Calculated properties

With r2SCAN shifted to the HSE06 gap, we obtain for cuspidine (Ca₄Si₂O₇F₂) a photon energy hν at the 1 per micron onset of direct absorption of 7.01 eV, a theoretical blueshift of the absorption onset from the bandgap of 0.56 eV, a photon energy hν at the 10 per micron onset of direct absorption of 7.86 eV, an absorption coefficient at 589 nm from direct transitions of 0.00 per μm and an ideal solar conversion efficiency of a 0.5 micron thick PV cell without phonon-assisted absorption of 0.0 %.
With r2SCAN shifted to the HSE06 gap, we obtain for PuKF₆ (P3̄1c, trigonal) a photon energy hν at the 1 per micron onset of direct absorption of 6.28 eV, a theoretical blueshift of the absorption onset from the bandgap of 2.44 eV, a photon energy hν at the 10 per micron onset of direct absorption of 6.42 eV, an absorption coefficient at 589 nm from direct transitions of 0.00 per μm and an ideal solar conversion efficiency of a 0.5 micron thick PV cell without phonon-assisted absorption of 0.0 %.
Calculations on Mg₂Fr₂S₃ (C2/m, monoclinic) with r2SCAN+rVV10 shifted to the HSE06 gap yield a photon energy hν at the 1 per micron onset of direct absorption of 3.70 eV, a theoretical blueshift of the absorption onset from the bandgap of 0.58 eV, a photon energy hν at the 10 per micron onset of direct absorption of 4.50 eV, an absorption coefficient at 589 nm from direct transitions of 0.00 per μm and an ideal solar conversion efficiency of a 0.5 micron thick PV cell without phonon-assisted absorption of 1.4 %.
With r2SCAN+rVV10 shifted to the HSE06 gap, we obtain for BiBr₂F (Immm, orthorhombic) a photon energy hν at the 1 per micron onset of direct absorption of 3.61 eV, a theoretical blueshift of the absorption onset from the bandgap of 0.14 eV, a photon energy hν at the 10 per micron onset of direct absorption of 3.94 eV, an absorption coefficient at 589 nm from direct transitions of 0.00 per μm and an ideal solar conversion efficiency of a 0.5 micron thick PV cell without phonon-assisted absorption of 0.8 %.
Calculations on AgK₂Rb₃Br₆ (C2/m, monoclinic) with r2SCAN+rVV10 shifted to the HSE06 gap yield a photon energy hν at the 1 per micron onset of direct absorption of 5.17 eV, a theoretical blueshift of the absorption onset from the bandgap of 0.81 eV, a photon energy hν at the 10 per micron onset of direct absorption of 5.86 eV, an absorption coefficient at 589 nm from direct transitions of 0.00 per μm and an ideal solar conversion efficiency of a 0.5 micron thick PV cell without phonon-assisted absorption of 0.0 %.
Calculations on PrP₃O₉ (C222₁, orthorhombic) with r2SCAN shifted to the HSE06 gap (remark: 4f levels left out) yield a photon energy hν at the 1 per micron onset of direct absorption of 7.79 eV, a theoretical blueshift of the absorption onset from the bandgap of 0.33 eV, a photon energy hν at the 10 per micron onset of direct absorption of 8.29 eV, an absorption coefficient at 589 nm from direct transitions of 0.00 per μm and an ideal solar conversion efficiency of a 0.5 micron thick PV cell without phonon-assisted absorption of 0.0 %.
With r2SCAN+rVV10 shifted to the HSE06 gap, we obtain for C₄H₈O₂ (P1̄, triclinic) a photon energy hν at the 1 per micron onset of direct absorption of 7.22 eV, a theoretical blueshift of the absorption onset from the bandgap of 0.20 eV, a photon energy hν at the 10 per micron onset of direct absorption of 8.00 eV, an absorption coefficient at 589 nm from direct transitions of 0.00 per μm and an ideal solar conversion efficiency of a 0.5 micron thick PV cell without phonon-assisted absorption of 0.0 %.
Calculations on C₂₆H₂₆O₈ (P1̄, triclinic) with r2SCAN+rVV10 shifted to the HSE06 gap yield a photon energy hν at the 1 per micron onset of direct absorption of 3.92 eV, a theoretical blueshift of the absorption onset from the bandgap of 0.02 eV, a photon energy hν at the 10 per micron onset of direct absorption of 4.43 eV, an absorption coefficient at 589 nm from direct transitions of 0.00 per μm and an ideal solar conversion efficiency of a 0.5 micron thick PV cell without phonon-assisted absorption of 0.1 %.
Calculations on Rb2Cr(SO4)2·6H2O (P21/c) with r2SCAN+U shifted to the HSE06 gap yield a photon energy hν at the 1 per micron onset of direct absorption of 6.37 eV, a theoretical blueshift of the absorption onset from the bandgap of 2.48 eV, a photon energy hν at the 10 per micron onset of direct absorption of 9.08 eV, an absorption coefficient at 589 nm from direct transitions of 0.00 per μm and an ideal solar conversion efficiency of a 0.5 micron thick PV cell without phonon-assisted absorption of 0.0 %.
Calculations on S₄Br₂O₁₅ (P1, triclinic) with r2SCAN+rVV10 shifted to the HSE06 gap yield a photon energy hν at the 1 per micron onset of direct absorption of 4.12 eV, a theoretical blueshift of the absorption onset from the bandgap of 0.02 eV, a photon energy hν at the 10 per micron onset of direct absorption of 4.65 eV, an absorption coefficient at 589 nm from direct transitions of 0.00 per μm and an ideal solar conversion efficiency of a 0.5 micron thick PV cell without phonon-assisted absorption of 0.0 %.
With r2SCAN+rVV10 shifted to the HSE06 gap, we obtain for Cs₂H₂Cl₃F (Fmm2, orthorhombic) a photon energy hν at the 1 per micron onset of direct absorption of 6.60 eV, a theoretical blueshift of the absorption onset from the bandgap of 0.37 eV, a photon energy hν at the 10 per micron onset of direct absorption of 7.40 eV, an absorption coefficient at 589 nm from direct transitions of 0.00 per μm and an ideal solar conversion efficiency of a 0.5 micron thick PV cell without phonon-assisted absorption of 0.0 %.
With r2SCAN shifted to the HSE06 gap, we obtain for K2TlF3 (C2/m) a photon energy hν at the 1 per micron onset of direct absorption of 5.28 eV, a theoretical blueshift of the absorption onset from the bandgap of 0.32 eV, a photon energy hν at the 10 per micron onset of direct absorption of 5.36 eV, an absorption coefficient at 589 nm from direct transitions of 0.00 per μm and an ideal solar conversion efficiency of a 0.5 micron thick PV cell without phonon-assisted absorption of 0.0 %.
Calculations on PdSe2Cl6 (C2/c) with r2SCAN+rVV10 shifted to the HSE06 gap yield a photon energy hν at the 1 per micron onset of direct absorption of 2.79 eV, a theoretical blueshift of the absorption onset from the bandgap of 0.20 eV, a photon energy hν at the 10 per micron onset of direct absorption of 3.09 eV, an absorption coefficient at 589 nm from direct transitions of 0.00 per μm and an ideal solar conversion efficiency of a 0.5 micron thick PV cell without phonon-assisted absorption of 6.6 %.
Calculations on CaC₂-III (C2/m, monoclinic) with r2SCAN shifted to the HSE06 gap yield a photon energy hν at the 1 per micron onset of direct absorption of 4.22 eV, a theoretical blueshift of the absorption onset from the bandgap of 0.63 eV, a photon energy hν at the 10 per micron onset of direct absorption of 4.76 eV, an absorption coefficient at 589 nm from direct transitions of 0.00 per μm and an ideal solar conversion efficiency of a 0.5 micron thick PV cell without phonon-assisted absorption of 0.0 %.
Calculations on Mg₂MnP₂O₈ (P2₁/c, monoclinic) with r2SCAN+U shifted to the HSE06 gap yield a photon energy hν at the 1 per micron onset of direct absorption of 6.30 eV, a theoretical blueshift of the absorption onset from the bandgap of 1.13 eV, a photon energy hν at the 10 per micron onset of direct absorption of 8.20 eV, an absorption coefficient at 589 nm from direct transitions of 0.00 per μm and an ideal solar conversion efficiency of a 0.5 micron thick PV cell without phonon-assisted absorption of 0.0 %.
Calculations on Rb₄Mo₅O₁₅(SeO₃)₂·2H₂O (C2, monoclinic) with r2SCAN shifted to the HSE06 gap yield a photon energy hν at the 1 per micron onset of direct absorption of 4.21 eV, a theoretical blueshift of the absorption onset from the bandgap of 0.10 eV, a photon energy hν at the 10 per micron onset of direct absorption of 4.95 eV, an absorption coefficient at 589 nm from direct transitions of 0.00 per μm and an ideal solar conversion efficiency of a 0.5 micron thick PV cell without phonon-assisted absorption of 0.0 %.
With r2SCAN+rVV10 shifted to the HSE06 gap, we obtain for C₅H₄AgN₂O₆Re (P2₁/c, monoclinic) a photon energy hν at the 1 per micron onset of direct absorption of 2.99 eV, a theoretical blueshift of the absorption onset from the bandgap of 0.17 eV, a photon energy hν at the 10 per micron onset of direct absorption of 4.15 eV, an absorption coefficient at 589 nm from direct transitions of 0.00 per μm and an ideal solar conversion efficiency of a 0.5 micron thick PV cell without phonon-assisted absorption of 3.2 %.
With r2SCAN shifted to the HSE06 gap, we obtain for mullite-type Al₅O₉B a photon energy hν at the 1 per micron onset of direct absorption of 7.25 eV, a theoretical blueshift of the absorption onset from the bandgap of 0.46 eV, a photon energy hν at the 10 per micron onset of direct absorption of 8.31 eV, an absorption coefficient at 589 nm from direct transitions of 0.00 per μm and an ideal solar conversion efficiency of a 0.5 micron thick PV cell without phonon-assisted absorption of 0.0 %.
With r2SCAN+rVV10 shifted to the HSE06 gap, we obtain for MgErRbCl₆ (P3̄1c, trigonal) (remark: 4f levels left out) a photon energy hν at the 1 per micron onset of direct absorption of 6.98 eV, a theoretical blueshift of the absorption onset from the bandgap of 0.04 eV, a photon energy hν at the 10 per micron onset of direct absorption of 7.07 eV, an absorption coefficient at 589 nm from direct transitions of 0.00 per μm and an ideal solar conversion efficiency of a 0.5 micron thick PV cell without phonon-assisted absorption of 0.0 %.
With r2SCAN+U shifted to the HSE06 gap, we obtain for NiBF₅ (C2/c, monoclinic) a photon energy hν at the 1 per micron onset of direct absorption of 6.42 eV, a theoretical blueshift of the absorption onset from the bandgap of 0.61 eV, a photon energy hν at the 10 per micron onset of direct absorption of 7.31 eV, an absorption coefficient at 589 nm from direct transitions of 0.00 per μm and an ideal solar conversion efficiency of a 0.5 micron thick PV cell without phonon-assisted absorption of 0.0 %.
With r2SCAN+U shifted to the HSE06 gap, we obtain for SnCoMgF₆ (P312, trigonal) a photon energy hν at the 1 per micron onset of direct absorption of 5.51 eV, a theoretical blueshift of the absorption onset from the bandgap of 0.73 eV, a photon energy hν at the 10 per micron onset of direct absorption of 5.58 eV, an absorption coefficient at 589 nm from direct transitions of 0.00 per μm and an ideal solar conversion efficiency of a 0.5 micron thick PV cell without phonon-assisted absorption of 0.0 %.
With r2SCAN+U shifted to the HSE06 gap, we obtain for Co₂AsO₅H (Pnnm, orthorhombic) a photon energy hν at the 1 per micron onset of direct absorption of 4.25 eV, a theoretical blueshift of the absorption onset from the bandgap of 0.73 eV, a photon energy hν at the 10 per micron onset of direct absorption of 5.13 eV, an absorption coefficient at 589 nm from direct transitions of 0.00 per μm and an ideal solar conversion efficiency of a 0.5 micron thick PV cell without phonon-assisted absorption of 0.0 %.
Calculations on C₁₆H₁₉BrN₂O (P1̄, triclinic) with r2SCAN+rVV10 shifted to the HSE06 gap yield a photon energy hν at the 1 per micron onset of direct absorption of 4.28 eV, a theoretical blueshift of the absorption onset from the bandgap of 0.06 eV, a photon energy hν at the 10 per micron onset of direct absorption of 4.29 eV, an absorption coefficient at 589 nm from direct transitions of 0.00 per μm and an ideal solar conversion efficiency of a 0.5 micron thick PV cell without phonon-assisted absorption of 0.0 %.
Calculations on C12H13CsO9 (P-1) with r2SCAN+rVV10 shifted to the HSE06 gap yield a photon energy hν at the 1 per micron onset of direct absorption of 5.61 eV, a theoretical blueshift of the absorption onset from the bandgap of 0.04 eV, a photon energy hν at the 10 per micron onset of direct absorption of 6.49 eV, an absorption coefficient at 589 nm from direct transitions of 0.00 per μm and an ideal solar conversion efficiency of a 0.5 micron thick PV cell without phonon-assisted absorption of 0.0 %.